Calculated properties

compound; case; method; remark; result
clean amorphous Al2O3; "surface O atom (bonded to 3 Al; 1.3 Å below the adsorbate-free surface's top heavy atom) beside intact adsorbed MeOH, coverage 0.90 × 10¹⁴ cm⁻²"; r2SCAN ΔSCF on r2SCAN+rVV10 geometries; "one small patch, and a learned potential made the glass; at best metastable, as a reacted form is lower"; "O 1s BE (vs. E_vac of the adsorbate-free surface, one-point calibration to experiment) 537.42 eV; ΔEB(O 1s) relative to the substrate line 0.55 eV; initial-state term of ΔEB(O 1s) relative to the substrate line 0.45 eV; final-state component of the O 1s CLS (referenced to the substrate line) 0.10 eV"
hydroxylated α-cristobalite SiO2(101) (single silanols, 4.9 OH/nm²); "surface O atom (bonded to H and Si, and to Ga of the adsorbate; donating an H bond to O; 0.1 Å below the adsorbate-free surface's top heavy atom) beside the adsorbed product of the step O-GaMe2* + NH3 → O-GaMe(NH2)* + CH4 (earlier: GaMe3 binds at O-H and loses Me as CH4), coverage 0.61 × 10¹⁴ cm⁻²"; r2SCAN ΔSCF on r2SCAN+rVV10 geometries; "its lab check passed, but had no case like this; the product may have lower forms"; "O 1s BE (vs. E_vac of the adsorbate-free surface, one-point calibration to experiment) 539.41 eV; ΔEB(O 1s) relative to the substrate line 1.44 eV; initial-state term of ΔEB(O 1s) relative to the substrate line 1.33 eV; final-state component of the O 1s CLS (referenced to the substrate line) 0.11 eV"
clean β-Ga2O3(010) slab; O atom (bonded to C, and to 2 Ga of the surface) of intact adsorbed HCOOH, coverage 0.73 × 10¹⁴ cm⁻²; HSE06 ΔSCF on r2SCAN+rVV10 geometries; "its lab check passed, but had no case like this; the surface is metastable, as it has a lower form; at best metastable, as a reacted form is lower; a bond of the surface opens"; "O 1s BE (vs. E_vac of the adsorbate-free surface, one-point calibration to experiment) 537.41 eV; ΔEB(O 1s) relative to the substrate line 1.12 eV"
(OH + H)/Si0.5Ge0.5(100) (Si–OH and Ge–H on each dimer, alternate sides of the row); "surface O atom (bonded to Si, and to Al of the adsorbate; level with the adsorbate-free surface's top heavy atom) beside the adsorbed product of the step O-H* + AlMe3 → O-AlMe2* + CH4, coverage 0.82 × 10¹⁴ cm⁻²"; r2SCAN ΔSCF on r2SCAN+rVV10 geometries; "its lab check passed, but had no case like this; one random arrangement of the alloy; the product may have lower forms"; O 1s BE (vs. E_vac of the adsorbate-free surface, one-point calibration to experiment) 535.38 eV
hydroxylated bixbyite In2O3(111) surface with 3.4 bridging OH groups per nm²; "surface O atom (bonded to In, and to Ti of the adsorbate; 0.7 Å above the adsorbate-free surface's top heavy atom) beside the adsorbed product of the step O-H* + Ti(NMe2)4 → O-Ti(NMe2)3* + HNMe2, coverage 0.56 × 10¹⁴ cm⁻²"; PBEsol ΔSCF on r2SCAN+rVV10 geometries; "its lab check passed, but had no case like this; the product may have lower forms"; "O 1s BE (vs. E_vac of the adsorbate-free surface, one-point calibration to experiment) 534.42 eV; ΔEB(O 1s) relative to the substrate line 0.36 eV"
pristine Cu2O(111); O atom (bonded to H and C) of intact adsorbed HCOOH, coverage 0.81 × 10¹⁴ cm⁻²; HSE06 ΔSCF on r2SCAN+rVV10 geometries; "its lab check passed, but had no case like this; another termination may be more stable; the surface is metastable, as it has a lower form; partly dissociated, with a bond stretched by over 18%; includes a rearrangement of the slab; less sure, as electrons probably drifted into a level that the hole pulls down"; "O 1s BE (vs. E_vac of the adsorbate-free surface, one-point calibration to experiment) 537.94 eV; ΔEB(O 1s) relative to the substrate line 2.27 eV"
hydroxylated (-111) surface of monoclinic HfO2 with 2.3 terminal and 2.3 bridging OH groups per nm²; "surface O atom (bonded to 2 Hf, and to Sn of the adsorbate; accepting an H bond from O; 0.6 Å below the adsorbate-free surface's top heavy atom) beside intact adsorbed SnCl4, coverage 0.76 × 10¹⁴ cm⁻²"; PBEsol ΔSCF on r2SCAN+rVV10 geometries; "its lab check passed, but had no case like this; a bond of the surface opens"; "O 1s BE (vs. E_vac of the adsorbate-free surface, one-point calibration to experiment) 536.00 eV; ΔEB(O 1s) relative to the substrate line 0.65 eV"
a-Si3N4 terminated by F (4.3 nm⁻²) and NH (4.3 nm⁻²); O atom (bonded to 2 Si of the surface) of adsorbed atomic O, coverage 0.86 × 10¹⁴ cm⁻²; PBEsol ΔSCF on r2SCAN+rVV10 geometries; "its lab check passed, but had no case like this; one small patch, and a learned potential made the glass; the surface is metastable, as it has a lower form; a bond of the surface opens"; O 1s BE (vs. E_vac of the adsorbate-free surface, one-point calibration to experiment) 537.29 eV
clean (111) surface of copper; "O atom (in C3NiO3; bonded to C; one of 3 alike) of the adsorbed product of the step Ni(CO)4 → Ni(CO)3* + CO*, coverage 1.14 × 10¹⁴ cm⁻²"; RPBE ΔSCF on r2SCAN+rVV10 geometries; "its lab check passed, but had no case like this; the product may have lower forms"; O 1s binding energy (referenced to the Fermi level, calibrated to one measured line) 532.38 eV
fluorinated wurtzite ZnO(10-10), with 11.9 F per nm²; "surface O atom (bonded to 2 Zn, and to Si of the adsorbate; 1.5 Å below the adsorbate-free surface's top heavy atom) beside reacted SiHCl3 (split into Cl2HSi (on O) and Cl (on Zn)), coverage 0.75 per nm²"; PBEsol ΔSCF on r2SCAN+rVV10 geometries; "its lab check passed, but had no case like this; the surface is metastable, as it has a lower form; other products may be lower"; "O 1s BE (vs. E_vac of the adsorbate-free surface, one-point calibration to experiment) 538.63 eV; ΔEB(O 1s) relative to the substrate line 1.43 eV"
amorphous InGaZnO4 surface with OH at an areal density of 6.9 nm⁻²; "surface O atom (bonded to Ga and Zn, and to Hf of the adsorbate; 0.7 Å below the adsorbate-free surface's top heavy atom) beside the adsorbed product of the step O-Hf(NEtMe)3* + H2O → O-Hf(NEtMe)2(OH)* + HNEtMe (earlier: Hf(NEtMe)4 binds at O-H and loses NEtMe as HNEtMe), coverage 0.86 × 10¹⁴ cm⁻²"; HSE06 ΔSCF on r2SCAN+rVV10 geometries; "its lab check passed, but had no case like this; one small patch, and a learned potential made the glass; the surface is metastable, as it has a lower form; the product may have lower forms"; "O 1s BE (vs. E_vac of the adsorbate-free surface, one-point calibration to experiment) 534.93 eV; ΔEB(O 1s) relative to the substrate line 0.40 eV"
Ru(0001) surface with a 1/4 ML p(2×2) oxygen adlayer in hcp hollow sites; "surface O atom (bonded to 2 Ru, and to Si of the adsorbate; 0.5 Å above the adsorbate-free surface's top heavy atom) beside intact adsorbed SiF2, coverage 0.99 × 10¹⁴ cm⁻²"; PBEsol ΔSCF on r2SCAN+rVV10 geometries; "its lab check passed, but had no case like this; a bond of the surface opens"; O 1s binding energy (referenced to the Fermi level, calibrated to one measured line) 530.27 eV
bare rutile TiO2(110); "O atom (in CH3O; bonded to C, and to Ti of the surface) of the adsorbed product of the step MeOH → OMe* + H* (MeOH dissociates at a bond to H), coverage 0.87 per nm²"; HSE06 ΔSCF on r2SCAN+rVV10 geometries; the product may have lower forms; "O 1s BE (vs. E_vac of the adsorbate-free surface, one-point calibration to experiment) 537.03 eV; ΔEB(O 1s) relative to the substrate line 0.89 eV"
hydroxylated monoclinic ZrO2(-111), with 4.5 bridging OH per nm²; "surface O atom (bonded to 3 Zr, and to Zr of the adsorbate; 1.1 Å below the adsorbate-free surface's top heavy atom) beside the adsorbed product of the step O-H* + ZrBr4 → O-ZrBr3* + HBr, coverage 0.75 per nm²"; PBEsol ΔSCF on r2SCAN+rVV10 geometries; "its lab check passed, but had no case like this; the product may have lower forms"; "O 1s BE (vs. E_vac of the adsorbate-free surface, one-point calibration to experiment) 534.64 eV; ΔEB(O 1s) relative to the substrate line -0.19 eV"
TiN(001)/a-ZrO2/TiN(001) (+5.2 O/nm²); "added O atom (bonded to 6 Ti at 2.19 to 2.21 Å; 4.3 Å into the electrode from the electrode's outer plane) at O on N's site (4.3 Å into the electrode from the electrode's outer plane) in a stack"; LAK ΔSCF on r2SCAN geometries; "atoms' shifts narrowly missed their lab check; one small model of the interface"; O 1s BE (vs. EF, calibrated to one measured line) 531.59 eV
SnO2(110) (rutile), hydroxylated, with 4.7 terminal OH/nm² and 4.7 bridging OH/nm²; "surface O atom (bonded to H and Sn, and to Ga of the adsorbate; donating an H bond to O; 0.1 Å above the adsorbate-free surface's top heavy atom) beside the adsorbed product of the step O-H* + GaMe3 → O-GaMe2* + CH4, coverage 0.78 × 10¹⁴ cm⁻²"; HSE06 ΔSCF on r2SCAN+rVV10 geometries; "its lab check passed, but had no case like this; the product may have lower forms"; "O 1s BE (vs. E_vac of the adsorbate-free surface, one-point calibration to experiment) 537.28 eV; ΔEB(O 1s) relative to the substrate line 1.25 eV"
GaN(10-10) slab with each top Ga terminated by a single OH and each top N by a single H; "surface O atom (bonded to H and Ga, and to Hf of the adsorbate; donating an H bond to O; level with the adsorbate-free surface's top heavy atom) beside reacted Hf(NMe2)4 (split into C6H18HfN3 (on O) and C2H7N (with H from the slab, with no bond to the surface)), coverage 1.01 × 10¹⁴ cm⁻²"; HSE06 ΔSCF on r2SCAN+rVV10 geometries; "its lab check passed, but had no case like this; other products may be lower"; O 1s BE (vs. E_vac of the adsorbate-free surface, one-point calibration to experiment) 536.62 eV
Mo(110), with half a layer of O in threefold hollows (2×1); "surface O atom (bonded to 3 Mo, and to Mo of the adsorbate; 0.1 Å above the adsorbate-free surface's top heavy atom) beside the adsorbed product of the step MoO2Cl2 → MoO2Cl* + Cl*, coverage 0.89 per nm²"; PBEsol ΔSCF on r2SCAN+rVV10 geometries; "its lab check passed, but had no case like this; the product may have lower forms"; O 1s binding energy (referenced to the Fermi level, calibrated to one measured line) 531.19 eV
Si(100)-(2×1), with one OH and one H on each dimer, and every OH on the same side of the row; "surface O atom (bonded to H and Si, and to Al of the adsorbate; donating an H bond to O; level with the adsorbate-free surface's top heavy atom) beside intact adsorbed Al(NMe2)3, coverage 0.85 per nm²"; PBEsol ΔSCF on r2SCAN+rVV10 geometries; "its lab check passed, but had no case like this; the surface is metastable, as it has a lower form; at best metastable, as a reacted form is lower"; O 1s BE (vs. E_vac of the adsorbate-free surface, one-point calibration to experiment) 537.41 eV
pristine NiAl(110); O atom (bonded to H and C, and to Al of the surface) of intact adsorbed phenol, coverage 1.08 × 10¹⁴ cm⁻²; r2SCAN ΔSCF on r2SCAN+rVV10 geometries; its lab check passed, but had no case like this; O 1s binding energy (referenced to the Fermi level, calibrated to one measured line) 533.85 eV
adsorbate-free 4H-SiC(11-20) surface; O atom (bonded to H and C) of intact adsorbed acetic acid, coverage 0.93 × 10¹⁴ cm⁻²; r2SCAN ΔSCF on r2SCAN+rVV10 geometries; at best metastable, as a reacted form is lower; O 1s BE (vs. E_vac of the adsorbate-free surface, one-point calibration to experiment) 537.88 eV